Simulation summary

monoclinic Cs2UI4Cl2 (C2/m)
functional: r2SCAN+U
valence band edge splitting ΔE_v between spin channels: 0.38 eV
fully spin-polarised energy range at the bottom of the conduction band: 0.96 eV

triclinic Sr11LaFe6Mo6O36 (P1)
functional: r2SCAN+U
valence band edge splitting ΔE_v between spin channels: 0.06 eV
fully spin-polarised energy range at the bottom of the conduction band: 0.54 eV

trigonal BaMnCr2O8 (P-3m1)
functional: r2SCAN+U
valence band edge splitting ΔE_v between spin channels: 1.10 eV
fully spin-polarised energy range at the bottom of the conduction band: 0.02 eV

Eu2Si5N8 (Pmn21)
functional: r²SCAN
valence band edge splitting ΔE_v between spin channels: 2.56 eV
fully spin-polarised energy range at the bottom of the conduction band: 0.73 eV

monoclinic CsTiP2O7 (P21/c)
functional: r2SCAN+U
valence band edge splitting ΔE_v between spin channels: 2.48 eV
fully spin-polarised energy range at the bottom of the conduction band: 0.66 eV

TiNbI6 (C2/m)
functional: r2SCAN+U+rVV10
valence band edge splitting ΔE_v between spin channels: 1.08 eV
fully spin-polarised energy range at the bottom of the conduction band: 0.29 eV

Gd6BCl12 (R-3)
functional: r2SCAN+rVV10
valence band edge splitting ΔE_v between spin channels: 1.14 eV
fully spin-polarised energy range at the bottom of the conduction band: 0.38 eV

tetragonal YCmV2O8 (I-4m2)
functional: r²SCAN
valence band edge splitting ΔE_v between spin channels: 0.87 eV
fully spin-polarised energy range at the bottom of the conduction band: 0.10 eV

orthorhombic KZnNpSe3 (Cmcm)
functional: r2SCAN+rVV10
valence band edge splitting ΔE_v between spin channels: 1.78 eV
fully spin-polarised energy range at the bottom of the conduction band: 0.14 eV

triclinic CsSrTiI6 (P1)
functional: r2SCAN+U+rVV10
valence band edge splitting ΔE_v between spin channels: 0.43 eV
fully spin-polarised energy range at the bottom of the conduction band: 0.70 eV

tetragonal Rb2KNiF6 (I4/mmm)
functional: r2SCAN+U
valence band edge splitting ΔE_v between spin channels: 1.03 eV
fully spin-polarised energy range at the bottom of the conduction band: 1.40 eV

UIBr2 (Cmcm)
functional: r2SCAN+rVV10
valence band edge splitting ΔE_v between spin channels: 1.85 eV
fully spin-polarised energy range at the bottom of the conduction band: 0.61 eV

tetragonal K2NaMnF6 (I4/mmm)
functional: r2SCAN+U
valence band edge splitting ΔE_v between spin channels: 2.30 eV
fully spin-polarised energy range at the bottom of the conduction band: 2.05 eV

monoclinic Rb3TiBr6 (P21/c)
functional: r2SCAN+U+rVV10
valence band edge splitting ΔE_v between spin channels: 1.07 eV
fully spin-polarised energy range at the bottom of the conduction band: 0.68 eV

NaUF6 (Fm-3m)
functional: r2SCAN+U
valence band edge splitting ΔE_v between spin channels: 2.32 eV
fully spin-polarised energy range at the bottom of the conduction band: 0.05 eV

monoclinic C12H12CuN10O2 (P21/c)
functional: r2SCAN+rVV10
valence band edge splitting ΔE_v between spin channels: 0.29 eV
fully spin-polarised energy range at the bottom of the conduction band: 0.86 eV